crystal, space group, theory, result
GeTaF7, P2_1/m, r²SCAN+rVV10, mean net atomic charge of Ge from Bader analysis 1.62 e; mean net atomic charge of Ta from Bader analysis 3.27 e; mean net atomic charge of F from Bader analysis -0.70 e
Cd3KCs4F12, Im-3m, r2SCAN meta-GGA, mean net atomic charge of Cs from Bader analysis 0.92 e; mean net atomic charge of K from Bader analysis 0.88 e; mean net atomic charge of Cd from Bader analysis 1.54 e; mean net atomic charge of F from Bader analysis -0.77 e
VIn3F6, Pnnm, r²SCAN+U, mean net atomic charge of In from Bader analysis 0.87 e; mean net atomic charge of V from Bader analysis 2.11 e; mean net atomic charge of F from Bader analysis -0.79 e
GaF2, C2/c, r2SCAN meta-GGA, mean net atomic charge of Ga from Bader analysis 1.56 e; mean net atomic charge of F from Bader analysis -0.78 e